gas-phase reaction In(NEtMe)3 + NH3 → In(NH2)(NEtMe)2 + HNEtMe / transition-state theory on ωB97M(2)//PBE0-D3(BJ) (remark: not checked against measurements; the saddle lies below the separated products; the reactants first form a complex; the barrier from the reactants' complex may be much higher) / decadic logarithm of the rate per molecule (s⁻¹) at T = 200 °C with 100 Pa of the co-reactant 4.7 / decadic logarithm of the rate per molecule (s⁻¹) at T = 300 °C with 100 Pa of the co-reactant 4.2 / decadic logarithm of the rate per molecule (s⁻¹) at T = 400 °C with 100 Pa of the co-reactant 3.9
the gas-phase reaction Se(OtBu)2 + H2O → Se(OH)(OtBu) + tBuOH / transition-state theory on CCSD(T)//PBE0-D3(BJ) (remark: not checked against measurements; the barrier from the reactants' complex may be much higher) / decadic logarithm of the rate per molecule (s⁻¹) at T = 200 °C with 100 Pa of the co-reactant -13.4 / decadic logarithm of the rate per molecule (s⁻¹) at T = 300 °C with 100 Pa of the co-reactant -10.7 / decadic logarithm of the rate per molecule (s⁻¹) at T = 400 °C with 100 Pa of the co-reactant -8.7
gas-phase reaction TiCp2Cl2 + H2O → TiCpCl2(OH) + CpH / transition-state theory on PBE0-D3(BJ) (remark: not checked against measurements; the barrier from the reactants' complex may be much higher) / decadic logarithm of the rate per molecule (s⁻¹) at T = 200 °C with 100 Pa of the co-reactant -6.8 / decadic logarithm of the rate per molecule (s⁻¹) at T = 300 °C with 100 Pa of the co-reactant -5.1 / decadic logarithm of the rate per molecule (s⁻¹) at T = 400 °C with 100 Pa of the co-reactant -3.9
gas-phase reaction B(NEtMe)3 + H2S → B(NEtMe)2(SH) + HNEtMe / transition-state theory on ωB97M-V//PBE0-D3(BJ) (remark: not checked against measurements; the barrier from the reactants' complex may be much higher) / decadic logarithm of the rate per molecule (s⁻¹) at T = 200 °C with 100 Pa of the co-reactant -6.2 / decadic logarithm of the rate per molecule (s⁻¹) at T = 300 °C with 100 Pa of the co-reactant -4.7 / decadic logarithm of the rate per molecule (s⁻¹) at T = 400 °C with 100 Pa of the co-reactant -3.7
the gas-phase reaction AlH3(NMe3) + NH3 → AlH2(NH2)(NMe3) + H2 / transition-state theory on r²SCAN-D4//PBE0-D3(BJ) (remark: not checked against measurements; the barrier from the reactants' complex may be much higher) / decadic logarithm of the rate per molecule (s⁻¹) at T = 200 °C with 100 Pa of the co-reactant -3.4 / decadic logarithm of the rate per molecule (s⁻¹) at T = 300 °C with 100 Pa of the co-reactant -2.3 / decadic logarithm of the rate per molecule (s⁻¹) at T = 400 °C with 100 Pa of the co-reactant -1.5
gas-phase reaction TaH5 + H2O → TaH4(OH) + H2 / transition-state theory on PBE0-D3(BJ) (remark: not checked against measurements; the reactants first form a complex; the barrier from the reactants' complex may be much higher) / decadic logarithm of the rate per molecule (s⁻¹) at T = 400 °C with 100 Pa of the co-reactant 6.6
the gas-phase reaction ZrBr4 + NH3 → ZrBr3(NH2) + HBr / transition-state theory on r²SCAN-D4//PBE0-D3(BJ) (remark: not checked against measurements; the saddle lies below the separated products; the barrier from the reactants' complex may be much higher) / decadic logarithm of the rate per molecule (s⁻¹) at T = 200 °C with 100 Pa of the co-reactant -4.4 / decadic logarithm of the rate per molecule (s⁻¹) at T = 300 °C with 100 Pa of the co-reactant -3.0 / decadic logarithm of the rate per molecule (s⁻¹) at T = 400 °C with 100 Pa of the co-reactant -2.0
gas-phase reaction SiMe2(OMe)2 + NH3 → SiMe(NH2)(OMe)2 + CH4 / transition-state theory on r²SCAN-D4//PBE0-D3(BJ) (remark: not checked against measurements; the barrier from the reactants' complex may be much higher) / decadic logarithm of the rate per molecule (s⁻¹) at T = 200 °C with 100 Pa of the co-reactant -19.0 / decadic logarithm of the rate per molecule (s⁻¹) at T = 300 °C with 100 Pa of the co-reactant -15.2 / decadic logarithm of the rate per molecule (s⁻¹) at T = 400 °C with 100 Pa of the co-reactant -12.6
gas-phase reaction GaH3 + HF → GaH2F + H2 / transition-state theory on r²SCAN-D4//PBE0-D3(BJ) (remark: not checked against measurements; the barrier from the reactants' complex may be much higher) / decadic logarithm of the rate per molecule (s⁻¹) at T = 200 °C with 100 Pa of the co-reactant 4.1 / decadic logarithm of the rate per molecule (s⁻¹) at T = 300 °C with 100 Pa of the co-reactant 4.1 / decadic logarithm of the rate per molecule (s⁻¹) at T = 400 °C with 100 Pa of the co-reactant 4.0
gas-phase reaction W(NtBu)2(NMe2)2 + H2O → W(NtBu)2(NMe2)(OH) + HNMe2 / transition-state theory on ωB97M-V//PBE0-D3(BJ) (remark: not checked against measurements; the barrier from the reactants' complex may be much higher) / decadic logarithm of the rate per molecule (s⁻¹) at T = 200 °C with 100 Pa of the co-reactant -1.8 / decadic logarithm of the rate per molecule (s⁻¹) at T = 300 °C with 100 Pa of the co-reactant -1.2 / decadic logarithm of the rate per molecule (s⁻¹) at T = 400 °C with 100 Pa of the co-reactant -0.8
gas-phase reaction ZnMe2 + H2S → ZnMe(SH) + CH4 / transition-state theory on CCSD(T)//PBE0-D3(BJ) (remark: not checked against measurements; the barrier from the reactants' complex may be much higher) / decadic logarithm of the rate per molecule (s⁻¹) at T = 200 °C with 100 Pa of the co-reactant -5.6 / decadic logarithm of the rate per molecule (s⁻¹) at T = 300 °C with 100 Pa of the co-reactant -4.0 / decadic logarithm of the rate per molecule (s⁻¹) at T = 400 °C with 100 Pa of the co-reactant -2.8
the gas-phase reaction Al(Me-amd)3 + H2O → Al(OH)(Me-amd)2 + HMe-amd, Me-amd: N,N'-dimethylacetamidinato / transition-state theory on ωB97M-V//PBE0-D3(BJ) (remark: not checked against measurements; the saddle lies below the separated products; the reactants first form a complex; the barrier from the reactants' complex may be much higher) / decadic logarithm of the rate per molecule (s⁻¹) at T = 200 °C with 100 Pa of the co-reactant 2.3 / decadic logarithm of the rate per molecule (s⁻¹) at T = 300 °C with 100 Pa of the co-reactant 2.0 / decadic logarithm of the rate per molecule (s⁻¹) at T = 400 °C with 100 Pa of the co-reactant 1.8
the gas-phase reaction MoCl4 + NH3 → MoCl3(NH2) + HCl / transition-state theory on ωB97M-V//PBE0-D3(BJ) (remark: not checked against measurements; the barrier from the reactants' complex may be much higher) / decadic logarithm of the rate per molecule (s⁻¹) at T = 200 °C with 100 Pa of the co-reactant -2.5 / decadic logarithm of the rate per molecule (s⁻¹) at T = 300 °C with 100 Pa of the co-reactant -1.4 / decadic logarithm of the rate per molecule (s⁻¹) at T = 400 °C with 100 Pa of the co-reactant -0.6
the gas-phase reaction SiHMe(OEt)2 + H2O → SiMe(OH)(OEt)2 + H2 / transition-state theory on r²SCAN-D4//PBE0-D3(BJ) (remark: not checked against measurements; the barrier from the reactants' complex may be much higher) / decadic logarithm of the rate per molecule (s⁻¹) at T = 200 °C with 100 Pa of the co-reactant -10.9 / decadic logarithm of the rate per molecule (s⁻¹) at T = 300 °C with 100 Pa of the co-reactant -8.7 / decadic logarithm of the rate per molecule (s⁻¹) at T = 400 °C with 100 Pa of the co-reactant -7.1
the gas-phase reaction SiH2(NHtBu)2 + HF → SiHF(NHtBu)2 + H2 / transition-state theory on r²SCAN-D4//PBE0-D3(BJ) (remark: not checked against measurements; the barrier from the reactants' complex may be much higher) / decadic logarithm of the rate per molecule (s⁻¹) at T = 200 °C with 100 Pa of the co-reactant -7.3 / decadic logarithm of the rate per molecule (s⁻¹) at T = 300 °C with 100 Pa of the co-reactant -5.6 / decadic logarithm of the rate per molecule (s⁻¹) at T = 400 °C with 100 Pa of the co-reactant -4.4
the gas-phase reaction Zn(OEt)2 + HF → ZnF(OEt) + EtOH / transition-state theory on PBE0-D3(BJ) (remark: not checked against measurements; the saddle lies below the separated products; the reactants first form a complex; the barrier from the reactants' complex may be much higher) / decadic logarithm of the rate per molecule (s⁻¹) at T = 400 °C with 100 Pa of the co-reactant 6.3